Calculated properties

tetragonal AgCu2 [I4/mmm, No. 139], neutral vacancy on the Ag sublattice (V_Ag), 27-atom supercell, Cu-rich conditions | r2SCAN | formation energy 1.21 eV
cubic Ni2CuSb [Fm-3m, No. 225] | r2SCAN | density of states within about 0.2 eV of the Fermi level 0.471 states/eV per atom | mean Fermi velocity 6.715 10⁵ m/s
orthorhombic GeSi8C [Imm2, No. 44], neutral Ge self-interstitial (Ge_i), simulation box of 50 atoms | HSE06 | density of states within about 0.4 eV of the Fermi level 0.007 states/eV per atom
ZrW2MoN2 [P4mm], (110) surface, 6.4 Å film | PBEsol | calculated band gap 0.00 eV
tetragonal NaCd2GaO4 [I-42m, No. 121], neutral vacancy on the O sublattice (V_O), relative to the pure elements, supercell of 40 atoms | LDA (remark: doubtful: it includes the strain energy of another functional's geometry) | formation energy 3.53 eV
trigonal Co3AuSn2 [P-3m1, No. 164], (10-10) slab, 11.2 Å thick | PBEsol | magnetic moment 0.42 μB per atom
trigonal TiMo3S4Se4 [P3m1, No. 156] | r2SCAN+D3(BJ) (remark: doubtful: the average over energy may be far from the value at the Fermi level itself, and can even change the other way) | density of states within about 0.4 eV of the Fermi level 0.119 states/eV per atom
B1 PbS, (110) slab, 12.5 Å thick | HSE06@PBE | electron affinity 3.23 eV; vs measured: PbS (Fm-3m): electron affinity 4.6 eV (300 K)
NbIrCo4 [F-43m], neutral Nb vacancy, 24-atom cell | PBEsol+DMFT | largest lasting moment of a d shell in the paramagnet 0.802 μB | largest instantaneous moment of a d shell 1.740 μB
monoclinic In2PSb [Cm, No. 8] | PET-OMat-S (machine-learned potential) | formation energy -0.14 eV per atom
rhombohedral Ti2Nb2C3N [R-3m, No. 166], (11-20) slab, 7.7 Å thick | r2SCAN | density of states within about 0.2 eV of the Fermi level 0.346 states/eV per atom
hexagonal HfTe [P-6m2, No. 187], (11-20) slab, 7.4 Å thick | r2SCAN+SOC | ionization energy 3.66 eV
tetragonal CaRuRhC2 [I-4m2, No. 119], (100) slab, 7.4 Å thick | SOGGA | work function 4.53 eV
ZrMoSi [Pnma], (001) surface, 4.1 Å film | PBEsol+DMFT | largest lasting moment of a d shell in the paramagnet 0.216 μB | largest instantaneous moment of a d shell 1.813 μB | mass enhancement of the quasiparticles 1.097
BaCu2Al, (10-10)-cut slab, ca. 7 Å thick, in the ordered crystal's own setting, outermost Cu sites occupied by Ag | HSE06 | calculated band gap 0.00 eV
rhombohedral Ta3W3Mo [R3m, No. 160], neutral vacancy on the Ta sublattice (V_Ta) (next to 2 Ta and 6 W), relative to the pure elements, supercell of 28 atoms | HSE06 (remark: doubtful: it includes the strain energy of another functional's geometry) | formation energy 4.26 eV
CaF2-type NiSi2, Pt-for-Si substitution (Pt_Si), substitution level 1/32 | HSE06 | substitution energy -1.88 eV
orthorhombic Sr3Zn11 [Immm, No. 71] | PBEsol | density of states within about 0.4 eV of the Fermi level 0.411 states/eV per atom
tetragonal BeZn3Te4 [I-42m, No. 121] | SevenNet-0+D3(BJ) (machine-learned potential) | formation energy -0.37 eV per atom
tetragonal MgRh3In2 [P4/mmm, No. 123] | r2SCAN | lattice constant a 3.180 Å | lattice constant c 9.449 Å | density 9.777 g/cm³ | mean distance to the nearest neighbour 2.736 Å | shortest distance between two atoms 2.723 Å
hexagonal Y10Sn3As3 [P-62m, No. 189], neutral H interstitial defect (H_i), relative to the pure elements, supercell of 32 atoms | r2SCAN | formation energy -0.69 eV
tetragonal ThZn4 [I4/mmm, No. 139] | optPBE-vdW | calculated band gap 0.00 eV
orthorhombic BaVN3 [Cmcm, No. 63], (100) slab, 8.5 Å thick | r2SCAN | magnetic moment 0.13 μB per atom
trigonal Rb2AgCoCl6 [P-3m1, No. 164], (10-10) slab, 17.8 Å thick | TM | electron affinity 3.81 eV
triclinic Ag6BiSbS4Se4 [P1, No. 1] | r2SCAN | mean distance from Bi to its 4 nearest neighbours 2.600 Å
AlNiTe2Br2 [P-1] | r2SCAN+D3(BJ) (remark: doubtful: it includes the strain energy of another functional's geometry) | formation energy -0.64 eV per atom
MgMnAu2 [Fm-3m] | r2SCAN | lattice constant a 6.469 Å | density 11.61 g/cm³ | mean distance to the nearest neighbour 2.801 Å | shortest distance between two atoms 2.801 Å
trigonal TaAlSi [P3_212, No. 153], (0001) slab, 13.5 Å thick | PBEsol | surface energy 2.18 J/m²
tetragonal Pb3O4 [P4_2/mbc, No. 135], Zr-for-Pb substitution (Zr_Pb) (6-fold site), substitution level 1/12 | HSE06 | calculated widest gap near the Fermi level 2.296 eV | calculated gap between filled and empty levels 2.296 eV; vs measured: Pb3O4 (P42/mbc): band gap 2.1 eV (n-type)
CuMoO4-III [P-1] | HISS (remark: not the ground state) | largest spin moment on one atom 0.802 μB
Sb6S4Te5 [Cm], sheet, 1 layer | HSE06+D3(BJ) | calculated smallest direct gap 1.250 eV | hole mass (harmonic mean over directions) 0.452 m_e
NbPt2 [Immm], (110) surface, 4.6 Å film | HSE06 (remark: doubtful: it includes the strain energy of another functional's geometry) | surface energy 1.91 J/m²